{"compound": "Tl(0001) deposited on N-terminated ε-Fe2N-structured Ta₂N(112̄1)", "method": "r²SCAN+rVV10", "work of separation [J/m^2]": 0.98, "interfacial work of adhesion (bounded above by 2γ of the metal) [J/m^2]": 0.94, "contact angle θ [deg]": 0, "metal–substrate distance [angstrom]": 2.02}
{"compound": "c-BN(110) contacted by Cd", "method": "r²SCAN", "interface energy per unit area [J/m^2]": 3.17}
{"compound": "α-Ga₂O₃(0001) contacted by ScZn₁₂", "method": "r²SCAN", "interface energy per unit area [J/m^2]": -2.85}
{"compound": "α-Ga₂O₃(0001) contacted by TiCo₃", "method": "r²SCAN with HSE06 band edges", "remark": "this method failed its lab check", "ΦBn [eV]": 0.20, "ΦBp [eV]": 4.43}
{"compound": "TiGe₂(001) on top of PdSe₂(001)", "method": "r²SCAN+rVV10 with HSE06 band edges", "remark": "this method failed a lab check: a barrier's change between two metals on one substrate", "ΦBp [eV]": 0.29}
{"compound": "bcc W(110) on an YF₃(010) substrate", "method": "r²SCAN+rVV10", "minimum atom–atom distance between film and substrate [angstrom]": 2.23, "interface dipole potential [eV]": 1.17}
{"compound": "I-42d AgAlTe2(110) on P-4m2 InGaSb2(112) [zincblende (110)], fit 2", "method": "r²SCAN+rVV10", "work of separation [J/m^2]": 0.95, "d_min across the interface [angstrom]": 2.67, "interface dipole energy [eV]": 0.17}
{"compound": "Cu₃TaSe₄(110)/WS₂(0001) stack", "method": "r²SCAN+rVV10 with HSE06 band edges", "ΔEv (Cu₃TaSe₄ relative to WS₂) [eV]": 0.54, "ΔEc (Cu₃TaSe₄ relative to WS₂) [eV]": 1.43}
{"compound": "Nb(110) deposited on Ti-terminated tetragonal perovskite-structured PbTiO₃(100)", "method": "r²SCAN+rVV10 with HSE06 band edges", "ΦBn [eV]": 0.20}
{"compound": "Pmc21 ScAlN2(100) [wurtzite (11-20)] on C2/m Sb2AsS2(20-1)", "method": "r²SCAN+rVV10 with HSE06 band edges", "ΔEv (ScAlN₂ relative to Sb₂AsS₂) [eV]": -1.04, "ΔEc (ScAlN₂ relative to Sb₂AsS₂) [eV]": 2.56}
{"compound": "LaScO₃/KSb₀.₇₅Ta₀.₂₅O₃ heterojunction on a (001) KSbO₃ substrate", "method": "a dielectric-dependent hybrid + SOC", "ΔEv (LaScO3 relative to KSb0.75Ta0.25O3) [eV]": 0.777, "computed band gap Eg of LaScO₃ [eV]": 6.208, "computed band gap Eg of KSb0.75Ta0.25O3 [eV]": 3.186}
{"compound": "HoTl(100) on a Mn₃Ga(001) substrate", "method": "r²SCAN+rVV10", "work of separation [J/m^2]": 2.72, "minimum atom–atom distance between film and substrate [angstrom]": 3.05, "contact potential [eV]": -0.82}
{"compound": "SrPd₂(100) on a Bi(0001) substrate", "method": "r²SCAN+rVV10", "work of separation [J/m^2]": 1.50, "minimum atom–atom distance between film and substrate [angstrom]": 2.69, "contact potential [eV]": -0.28}
{"compound": "NdOCl(001)/TeO₂(100) stack", "method": "r²SCAN+rVV10 with HSE06 band edges", "remark": "4f levels left out", "ΔEv (NdOCl relative to TeO₂) [eV]": -1.29, "ΔEc (NdOCl relative to TeO₂) [eV]": 0.52}
{"compound": "Cd₀.₅₆₂₅Mg₀.₄₃₇₅S₀.₅Se₀.₅/InP heterojunction on a (110) InP substrate", "method": "HSE06 + SOC", "remark": "this method failed a lab check: barrier for electrons", "ΔEc (InP relative to Cd₀.₅₆₂₅Mg₀.₄₃₇₅S₀.₅Se₀.₅) [eV]": -0.122}
{"compound": "I-42d AgAlSe2(103) on R3m MoS2(0001)", "method": "r²SCAN+rVV10", "work of separation [J/m^2]": 0.25, "minimum atom–atom distance between film and substrate [angstrom]": 2.65, "interface dipole potential [eV]": 0.33}